DFT results

Formula	Space group	Theory	Theoretical Kane energy of the transition across the least direct gap [eV]
monoclinic KSbS<sub>2</sub>	C2/c, monoclinic	r2SCAN	0.00